First-principles data

- single Ti adatom on suspended single-layer 1H-MoS₂ containing one S vacancy in its upper face, at 4% biaxial tension, as adsorbed, bottom-side approach: r2SCAN+rVV10 (remark: this method missed its lab check) out-of-plane position relative to the sheet center plane -2.50 angstrom
- reaction Zr(MeCp)2* → Zr(cyclo[C(CH3)CHCCHCH])(MeCp)* + H* on Al-terminated D023-ZrAl3(110): harmonic transition-state theory on RPBE//rev-vdW-DF2 (remark: the barrier may be too low, as DFT didn't follow the whole path) lg(k_fwd/s⁻¹) at 200 °C 5.8, lg(k_fwd/s⁻¹) at 300 °C 7.1, lg(k_fwd/s⁻¹) at 400 °C 8.1
- B diffusion along a Σ9 symmetric tilt grain boundary in bcc Mo with (114) boundary plane and [11̄0] tilt axis: RPBE (remark: the same calculation in r2SCAN missed its lab check) energy of B in the substitutional position above its ground-state configuration there 1.34 eV, E(B_i) − E(most stable B state there) 0.00 eV
- monoclinic HfO2 (space group P21/c), Si on Hf's site next to Si on Hf's site, in its lowest form at each charge: DD-r2SCAN (remark: not checked against measurements) relaxation volume in charge state 0 -1.4 Å³, strain derivative of the formation energy in charge state 0 under tensile biaxial strain in the (001) plane 192 meV/%, ∂E_form/∂ε for [100] uniaxial loading with free lateral relaxation, tensile strain positive, charge 0 -39 meV/%
- bare Pt(111) facet, reaction TiCl3* → TiCl2* + Cl* (further dissociation; following TiCl4 → TiCl3* + Cl*; the grafted Ti is bonded to three Pt of the surface), 1.07 nm² surface cell: RPBE//r2SCAN+rVV10 (remark: not checked against measurements; its electronic state is in doubt) reaction energy 0.52 eV, reaction energy to the product, at the best site found 0.48 eV
- bare (111)-oriented aluminum surface, ordered monolayer of the thiol C6H6S (R-SH → RS* + ½ H2, R = phenyl): BEEF-vdW on rev-vdW-DF2 geometries (remark: this kind of calculation missed its lab check) packing density with the lowest energy per molecule among 3.63, 4.15 and 4.84 3.63 molecules/nm²
- W(110)/w-Al₀.₆₇Sc₀.₃₃N(0001)/W(110) capacitor in short circuit, 8 cation planes thick, ordered alloy with zigzag chains of the rarer cation, bcc W strained to fit the film, abrupt single-domain model, with 1/3 N added for each outermost cation at its top interface, polarized away from the top interface: LDA on r2SCAN+rVV10 geometries (remark: not checked against measurements) top-interface CBO shift from the stoichiometric-interface value 0.21 eV
- the gas-phase protolysis MoOCl3 + HN(CH3)2 → MoO(N(CH3)2)Cl2 + HCl: transition-state theory with Eckart tunneling on r2SCAN-D4//ωB97X-D3(BJ) (remark: the same calculation in ωB97M-V missed its lab check on rates; the pair may be trapped as a complex) log₁₀[k∞(100 °C)/(cm³ molec⁻¹ s⁻¹)] -16.6, log₁₀[k∞(200 °C)/(cm³ molec⁻¹ s⁻¹)] -16.3, log₁₀[k∞(300 °C)/(cm³ molec⁻¹ s⁻¹)] -16.0, log₁₀[k∞(400 °C)/(cm³ molec⁻¹ s⁻¹)] -15.8
- amorphous Ga-Zn oxide (Ga:Zn = 1:2), O atom (bonded to 3 Zn; 3.71 Å from the defect) at interstitial H (charge +1; as a hydroxyl; nearest metals Zn at 2.4 Å, Zn at 2.5 Å, Zn at 2.6 Å, Zn at 3.2 Å and Zn at 3.2 Å): HSE06 on r2SCAN geometries (remark: such values missed their lab check; a learned potential made the glass) C_Q(¹⁷O) 3.81 MHz
- Si (space group No. 227), Mn replacing Si at a full screw dislocation, Burgers vector 1/2⟨110⟩, line along ⟨110⟩, core structure: glide set, reconstructed with a double period, one defect per 15.4 Å of line: dielectric-dependent r2SCAN hybrid on r2SCAN geometries (remark: the same calculation in r2SCAN missed its lab check) binding energy to the dislocation in charge state 0 (positive = attractive) 1.46 eV
- reaction Rh(MeCp)(chd)* + H* → Rh(chd)* + MeCpH* on Rh(111) precovered with 10.2 H per nm², 1.57 nm² cell, MeCpH: 1-methylcyclopentadiene, chd: 1,3-cyclohexadiene: harmonic transition-state theory on RPBE//rev-vdW-DF2 (remark: the path may rise further; the barrier may be too low, as DFT didn't follow the whole path; only an estimate, as no saddle converged; may be too fast, as any rise to the separated fragments isn't counted) log10(kf/s⁻¹) at 200 °C, per site at unit coverages 5.4, log10(kf/s⁻¹) at 300 °C, per site at unit coverages 6.6, log10(kf/s⁻¹) at 400 °C, per site at unit coverages 7.5
- V_O defect in the interface region of a-La₂O₃ on a-HfO₂, 5.4 Å into the amorphous HfO2 from interface 1, total charge +1, reaction: H in the O vacancy → the vacancy + H on a nearby anion: HSE06 + transition-state theory with a kT/h prefactor (remark: one path at one site in one model; a higher saddle may be missing; not checked against measurements) log10 of the ZPE-corrected forward rate constant in s⁻¹ at 125 °C -30.1, log10 of the ZPE-corrected forward rate constant in s⁻¹ at 400 °C -12.3, log10 of the ZPE-corrected reverse rate constant in s⁻¹ at 125 °C 4.6, log10 of the ZPE-corrected reverse rate constant in s⁻¹ at 400 °C 8.2
- breaking of the Si-O bond in a cluster model of SiO₂, SiF₃-OSi(OH)₃, on reaction with F⁻ in the aqueous phase, 1 additional explicit water molecule(s), etchant 1 mol/L, associative pathway: ωB97M-V/SMD//B3LYP-D4 (remark: this method missed its lab check; with so few waters the barrier may be far off) largest free energy barrier at 25 °C measured from the reactants or any preceding minimum 70.4 kJ mol⁻¹, log10 of the per-bond transition state theory rate in s⁻¹ at 25 °C in 1 M etchant 0.5
- α-cristobalite SiO2(101) with 4.9 single silanols per nm², band of the O-H stretch of OH bonded to Si (one mode per cell) at the reacting site before the step O-SiMe3* + AlMe2(OiPr) → O-AlMe(OiPr)* + SiMe4 (earlier: SiMe3(NMe2) binds at O-H and loses NMe2 as HNMe2), 1.6 nm² cell: GGA-PBEsol (remark: such values missed their lab check in r2SCAN+rVV10) harmonic frequency ω 3652 cm⁻¹
- polar orthorhombic (Pca21) HfO₂ with Ti on 12.5% of the cation sites, (111) layer under equibiaxial strain of 0%, one Hf₂₈Ti₄O₆₄ special quasi-random cell, domain-wall-free polarization reversal through the tetragonal phase: DFT-LDA (remark: not checked against measurements; the tetragonal structure is distorted) polarization switching barrier 72.2 meV per formula unit, energy difference between the reversed and initial states at fixed dopant positions 1.9 meV per formula unit, spontaneous polarization Ps (half the switched charge along c) 58.6 μC/cm2
- gas-phase SnCl₂ + CH₃CH(CH₃)OH ⟶ Sn(CH₃CH(CH₃)O)Cl + HCl: collision-limit rate theory on ωB97M-V//ωB97X-D3(BJ) (remark: this method missed its lab check on rates; no saddle was found, and the real rate may be far lower) log10 of an upper limit on the reaction probability per collision at 100 °C in the high-pressure limit -8.0, log10 of an upper limit on the reaction probability per collision at 200 °C in the high-pressure limit -6.6, log10 of an upper limit on the reaction probability per collision at 300 °C in the high-pressure limit -5.8, log10 of an upper limit on the reaction probability per collision at 400 °C in the high-pressure limit -5.2
- AlN(0001) with 3/4 ML of F (1 ML = one per top-layer Al atom), surface Al atom (bonded to F and 3 N; 1.7 Å below the adsorbate-free surface's top heavy atom; one of 2 alike) beside reacted InMe3 (split into C2H6In (on Al and F) and CH3 (on Al)), θ = 1.00 nm⁻²: PBEsol ΔSCF on r2SCAN+rVV10 geometries (remark: its lab check passed, but had no case like this; the slab has an unscreened polarization field; the slab's own field lowers the top's lines by roughly 0.55 eV against the substrate's; its calibration, in a metal, may not carry over; other products may be lower) Al 2p3/2 binding energy (referenced to the vacuum level of the adsorbate-free surface, calibrated to one measured line) 79.37 eV
- Si dangling bond (backed by two Si and one O) with added F near the interface of Al-doped HfO2/SiO2 on Si(001), 0.5 Å inside the Si from interface 4, where its bottom (001) surface meets SiO₂: HISS (remark: one site in one model; shallow levels aren't counted; a lower structure may be missing) charge state of lowest formation energy over the whole Si band gap 0.00 e
- heavily doped GaSb (F-43m) with 3.12% substitution of Sb by Te ([Te] = 5.5×10²⁰ cm⁻³), neutral dopant repeated periodically, cell clamped at the dopant-free r2SCAN+rVV10 lattice, SO coupling ignored: TASK on r2SCAN geometries (remark: not checked against measurements) relative band velocity at EF (doped/undoped, with the dopant-array band-folding correction) 0.97, unfolded-band spectral weight at kF 92 %, fraction of the band's weight on tellurium at the Fermi surface 3.4 %, pre-doping band weight on the replaced atom at EF 1.6 %
- Ru (space group No. 194), Cu on one Ru site paired with F displaced from the center of a second, vacant Ru site, 96-atom host supercell: r²SCAN (remark: not checked against measurements; may include binding to the vacancy beside F; only an order of magnitude, with no vibrational entropy) equilibrium log₁₀[c_pair/(c1 c2)] in dilute solution at 100 °C (c1 and c2 for unpaired atoms, all concentrations per host atom) 7.4, equilibrium log₁₀[c_pair/(c1 c2)] in dilute solution at 400 °C (c1 and c2 for unpaired atoms, all concentrations per host atom) 4.3
- heavily doped AlAs (F-43m) with 3.12% substitution of Al by Si ([Si] = 6.8×10²⁰ cm⁻³), non-SOC calculation, ordered array of neutral impurities, host at its undoped r2SCAN lattice constants: r²SCAN (remark: not checked against measurements) Fermi energy measured from the bottom of the conduction band 0.289 eV
- polar orthorhombic (Pca21) HfO2 with Ba on 6.25% of the cation sites and Ta on 12.5% of the cation sites, stress-free, one quasi-random Hf26Ta4Ba2O64 cell, uniform polarization reversal through the tetragonal structure: GGA-PBEsol (remark: not checked against measurements; the tetragonal structure is no minimum here, so the path may pass by others) polarization switching barrier 48.4 meV per formula unit, energy difference between the reversed and initial states at fixed dopant positions -15.9 meV per formula unit, spontaneous polarization Ps (half the switched charge along c) 53.4 μC/cm2
- indium zinc oxide (amorphous, 5 In per 1 Zn), O atom (bonded to 3 In; 2.69 Å from the defect) at two interstitial H from a split H2 (charge 0; as one H on metal and a hydroxyl; the metals nearest to either H are In at 1.8 Å, Zn at 2.3 Å, In at 2.6 Å, In at 2.8 Å and In at 3.2 Å): r²SCAN (remark: such values missed their lab check; a learned potential made the glass) C_Q(¹⁷O) 2.91 MHz, quadrupolar asymmetry parameter ηQ 0.56
- excess helium atom in a-TaN, in one cell, at the most stable site, with nearby atoms N 2.38, N 2.52, N 2.53, N 2.58, Ta 2.64, N 2.67, N 2.70, Ta 2.77, Ta 2.87, Ta 3.02, Ta 3.12, Ta 3.12, Ta 3.18, Ta 3.35, Ta 3.36 Å away, without zero-point energy: PBEsol on rescaled r2SCAN geometries (remark: not checked against measurements; a learned potential made the glass) E_sol at the most favorable site per atom, from gaseous He 0.64 eV